Computed values

Compound; Space group; Theory; Energy of mixing ΔE_mix (reference states: Rb2NaP and Cs2NaP, both in space group P63/mmc) [meV per atom]
CsRbNaP; P63mc; vdW-DF3-opt2; 6.910